With transition-state theory on rev-vdW-DF2//r2SCAN+rVV10, we obtain for the reaction [C4H10N]* + Hf(NMe2)4 → NMe2* + [C4H10N]Hf(NMe2)3 (Hf(NMe2)4 = tetrakis(dimethylamido)hafnium) at a full inhibitor layer of butylamine (bound by BuNH2 → C4H10N* + ½ H2; 6.1 per nm²), less one molecule per cell, on Cu(111) (clean surface) (supercell area 1.48 nm², p_gas = 10 Pa) (remark: not checked against measurements; a higher saddle may lie on the way; an inhibitor lifts off the surface, over an unknown barrier; from a constrained structure, not a true saddle; includes a rearrangement of the surface; the top may be a constrained point on the way into the layer; with estimated vibrations) an Arrhenius parameter Ea for the rate constant from the adsorbed state at 250 °C of 1.81 eV, a log10(k/s⁻¹) from the adsorbed state at 250 °C of -7.5, a log10(k_−1/s⁻¹) for the reverse step at 250 °C of 6.8 and a log10 γ (γ = reaction probability per collision) at 250 °C of -22.6.

Calculations on the reaction O-H* + Hf(MeCp)2Me(OMe) → O-Hf(MeCp)2Me* + MeOH (Hf(MeCp)2Me(OMe) = methoxo(methyl)bis(methylcyclopentadienyl)hafnium) at a full inhibitor layer of (dimethylamino)trimethylsilane (bound by SiMe3(NMe2) + H* → SiC3H9* + C2H7N; 2.8 per nm²), less one molecule per cell, on amorphous SiO₂ with 4.1 OH/nm² (supercell area 1.45 nm², p_gas = 10 Pa) with transition-state theory on ωB97M-V//r2SCAN+rVV10 (remark: not checked against measurements; an unconfirmed saddle; one patch of a glass that a learned potential made; the slab has a lower form; with estimated vibrations) yield an Arrhenius parameter Ea for the rate constant from the adsorbed state at 250 °C of 0.65 eV, a log10(k/s⁻¹) from the adsorbed state at 250 °C of 4.5, a log10(k_−1/s⁻¹) for the reverse step at 250 °C of 10.7 and a log10 γ (γ = reaction probability per collision) at 250 °C of -4.7.